compound & system & method & remark & σ$_{ideal}$ (peak normal tensile stress) [GPa] \\
\hline
the Σ7 (321)[-111] symmetric tilt grain boundary in fcc Al & pulled along its normal at 0 K with the lateral lattice held, 52-site bicrystal 4.9 Å across at its narrowest with boundaries 14 Å apart, 450 eV cutoff & DFT-r2SCAN & not checked against measurements; usually a few % past an instability & 9.4 \\